amorphous InGaZnO_x (In/Ga/Zn molar ratio 2/1/1), In atom (with a share of the trapped electrons; neighbours O at 2.04, 2.08, 2.20 and 2.22 Å; nearest metal Zn at 2.64 Å; 2.11 Å from the defect) at an O vacancy (charge 0; the missing O was bonded to 3 In and 1 Zn; nearest metals Zn at 1.7 Å, In at 2.1 Å, In at 2.1 Å, In at 2.6 Å and In at 3.5 Å) by r²SCAN (remark: not checked against measurements; a learned potential made the glass; with the core hole its sign may differ) -> initial-state In 1s binding-energy shift (relative to its element's mean in the defect-free film) 0.22 eV, initial-state In 1s binding-energy shift (relative to the same atom without the defect) -0.05 eV
amorphous InGaZnO_x (In/Ga/Zn molar ratio 5/1/3), In atom (bonded to 6 O; to 5 O without the defect; 3.57 Å from the defect) at interstitial H (charge -1; as H on metal; nearest metals Zn at 1.7 Å, In at 1.7 Å, Zn at 2.5 Å, In at 3.1 Å and In at 3.3 Å) by r²SCAN (remark: not checked against measurements; a learned potential made the glass; usually not the lowest form at this charge; without the cell's charged background, about 0.2 eV higher per unit of positive charge; with the core hole its sign may differ) -> initial-state In 1s binding-energy shift (relative to its element's mean in the defect-free film) -0.12 eV, initial-state In 1s binding-energy shift (relative to the same atom without the defect) -0.44 eV
amorphous In-Zn oxide (In:Zn = 1:1), In atom (with a share of the trapped electrons; neighbours O at 2.05, 2.19 and 2.21 Å; nearest metal Zn at 2.64 Å; 4.04 Å from the defect) at interstitial H (charge -1; as a hydroxyl; nearest metals Zn at 2.4 Å, Zn at 2.6 Å, Zn at 2.7 Å, Zn at 2.7 Å and Zn at 2.9 Å) by r²SCAN (remark: not checked against measurements; a learned potential made the glass; it may ionize in a larger cell; metals trap two of the electrons, and in HSE06 such forms are almost never as stable as charge +1; includes a lasting rearrangement of the glass; without the cell's charged background, about 0.2 eV higher per unit of positive charge; with the core hole its sign may differ) -> initial-state In 1s binding-energy shift (relative to its element's mean in the defect-free film) 0.01 eV, initial-state In 1s binding-energy shift (relative to the same atom without the defect) 0.15 eV
underdense amorphous InGaZnO4 of density 5.53 g/cm³, In atom (bonded to 5 O; 3.74 Å from the defect) at an O vacancy holding one H (charge +1; as H on metal; the missing O was bonded to 3 Ga and 1 Zn; nearest metals Ga at 2.1 Å, Zn at 2.2 Å, Ga at 2.4 Å, Ga at 2.5 Å and Ga at 3.1 Å) by r²SCAN (remark: not checked against measurements; a learned potential made the glass; the structure isn't a minimum in HSE06; without the cell's charged background, about 0.2 eV higher per unit of positive charge; with the core hole its sign may differ) -> initial-state In 1s binding-energy shift (relative to its element's mean in the defect-free film) 0.20 eV, initial-state In 1s binding-energy shift (relative to the same atom without the defect) 0.20 eV
amorphous oxide of In and Ga in the atomic ratio 1:5, In atom (bonded to 5 O; 2.95 Å from the defect) at an O vacancy holding two H (charge 0; as two H on metals; the missing O was bonded to 3 Ga; nearest metals Ga at 2.0 Å, Ga at 2.0 Å, Ga at 2.5 Å, Ga at 3.2 Å and Ga at 3.6 Å) by r²SCAN (remark: not checked against measurements; a learned potential made the glass; with the core hole its sign may differ) -> initial-state In 1s binding-energy shift (relative to its element's mean in the defect-free film) 0.24 eV, initial-state In 1s binding-energy shift (relative to the same atom without the defect) 0.00 eV
amorphous oxide of In and Ga in the atomic ratio 3:1, In atom (bonded to 5 O; 3.41 Å from the defect) at an O vacancy (charge +2; the missing O was bonded to 1 In and 2 Ga; nearest metals Ga at 2.1 Å, In at 2.3 Å, Ga at 2.8 Å, In at 3.4 Å and Ga at 3.4 Å) by r²SCAN (remark: not checked against measurements; a learned potential made the glass; includes a lasting rearrangement of the glass; without the cell's charged background, about 0.2 eV higher per unit of positive charge; with the core hole its sign may differ) -> initial-state In 1s binding-energy shift (relative to its element's mean in the defect-free film) -0.05 eV, initial-state In 1s binding-energy shift (relative to the same atom without the defect) -0.03 eV
amorphous InGaZnO_x (In/Ga/Zn molar ratio 1/4/1), In atom (bonded to 5 O; 3.34 Å from the defect) at an O vacancy (charge +2; the missing O was bonded to 1 In and 2 Ga; nearest metals In at 2.2 Å, Ga at 2.7 Å, Ga at 2.8 Å, In at 3.3 Å and Ga at 3.5 Å) by r²SCAN (remark: not checked against measurements; a learned potential made the glass; without the cell's charged background, about 0.2 eV higher per unit of positive charge; with the core hole its sign may differ) -> initial-state In 1s binding-energy shift (relative to its element's mean in the defect-free film) 0.44 eV, initial-state In 1s binding-energy shift (relative to the same atom without the defect) 0.08 eV
amorphous InGaZnO_x (In/Ga/Zn molar ratio 3/1/1), In atom (bonded to 6 O; 3.87 Å from the defect) at interstitial H (charge -1; as a hydroxyl; nearest metals In at 2.6 Å, In at 2.6 Å, In at 3.2 Å, Ga at 3.3 Å and Zn at 3.7 Å) by r²SCAN (remark: not checked against measurements; a learned potential made the glass; metals trap two of the electrons, and in HSE06 such forms are almost never as stable as charge +1; without the cell's charged background, about 0.2 eV higher per unit of positive charge; with the core hole its sign may differ) -> initial-state In 1s binding-energy shift (relative to its element's mean in the defect-free film) -0.15 eV, initial-state In 1s binding-energy shift (relative to the same atom without the defect) -0.26 eV
amorphous InGaZnO_x (In/Ga/Zn molar ratio 4/2/3), In atom (with a share of the trapped electrons; neighbours O at 2.10, 2.15, 2.17 and 2.29 Å; nearest metal Zn at 3.18 Å; 3.62 Å from the defect) at interstitial H (charge -1; as a hydroxyl; nearest metals Zn at 2.3 Å, Zn at 2.5 Å, Zn at 2.7 Å, In at 2.7 Å and In at 2.8 Å) by r²SCAN (remark: not checked against measurements; a learned potential made the glass; it may ionize in a larger cell; metals trap two of the electrons, and in HSE06 such forms are almost never as stable as charge +1; without the cell's charged background, about 0.2 eV higher per unit of positive charge; with the core hole its sign may differ) -> initial-state In 1s binding-energy shift (relative to its element's mean in the defect-free film) 0.32 eV, initial-state In 1s binding-energy shift (relative to the same atom without the defect) 0.04 eV
amorphous InGaZnO_x (In/Ga/Zn molar ratio 10/1/1), In atom (bonded to 5 O; 3.59 Å from the defect) at an O vacancy holding one H (charge +1; as H on metal; the missing O was bonded to 3 In; nearest metals In at 1.9 Å, In at 2.2 Å, In at 2.8 Å, In at 3.3 Å and In at 3.6 Å) by r²SCAN (remark: not checked against measurements; a learned potential made the glass; without the cell's charged background, about 0.2 eV higher per unit of positive charge; with the core hole its sign may differ) -> initial-state In 1s binding-energy shift (relative to its element's mean in the defect-free film) 0.18 eV, initial-state In 1s binding-energy shift (relative to the same atom without the defect) 0.11 eV
amorphous oxide of In and Ga in the atomic ratio 1:1, In atom (bonded to 6 O; 2.53 Å from the defect) at interstitial H (charge +1; as a hydroxyl; nearest metals Ga at 2.4 Å, Ga at 2.5 Å, In at 2.5 Å, In at 2.6 Å and Ga at 3.1 Å) by r²SCAN (remark: not checked against measurements; a learned potential made the glass; without the cell's charged background, about 0.2 eV higher per unit of positive charge; with the core hole its sign may differ) -> initial-state In 1s binding-energy shift (relative to its element's mean in the defect-free film) -0.09 eV, initial-state In 1s binding-energy shift (relative to the same atom without the defect) 0.20 eV
amorphous InGaZnO_x (In/Ga/Zn molar ratio 5/1/6), In atom (bonded to 6 O; 3.66 Å from the defect) at an O vacancy holding one H (charge +1; as H on metal; the missing O was bonded to 4 In; nearest metals In at 1.9 Å, In at 2.3 Å, In at 2.3 Å, In at 2.4 Å and In at 3.8 Å) by r²SCAN (remark: not checked against measurements; a learned potential made the glass; without the cell's charged background, about 0.2 eV higher per unit of positive charge; with the core hole its sign may differ) -> initial-state In 1s binding-energy shift (relative to its element's mean in the defect-free film) -0.22 eV, initial-state In 1s binding-energy shift (relative to the same atom without the defect) 0.10 eV